DFT results

r2SCAN predicts that ordered In0.5Ga0.5P (Cm, No. 8) has a ρ_calc of 4.466 g/cc, a mean NN distance of 2.414 Å, a unit-cell parameter a of 14.87 Å, a unit cell dimension b of 3.997 Å, a lattice parameter c of 6.956 Å and a β (conventional cell) of 117.5 °.
r²SCAN+D3(BJ) predicts that La3HF2Cl6 (Cm) has a ρ_calc of 3.910 g/cc, a mean NN distance of 2.637 Å, a unit-cell parameter a of 7.155 Å, a unit cell dimension b of 12.39 Å, a lattice parameter c of 6.833 Å and a β (conventional cell) of 110.4 °.
r2SCAN gives ordered Cu3Se1.5S0.5 (R3, No. 146) a ρ_calc of 6.598 g/cc, a mean NN distance of 2.393 Å, a unit-cell parameter a of 6.190 Å, a lattice parameter c of 14.80 Å, a mean bond length at the S site for 6-fold coordination of 2.373 Å and a mean bond length at the Se site for 6-fold coordination of 2.480 Å.
r2SCAN predicts that MoTa2Nb3 (Amm2, No. 38) has a ρ_calc of 11.62 g/cc, a mean NN distance of 2.803 Å, a unit-cell parameter a of 4.610 Å, a unit cell dimension b of 4.633 Å, a lattice parameter c of 9.861 Å and a Ta-site bond length averaged over the 8 nearest neighbours of 2.849 Å.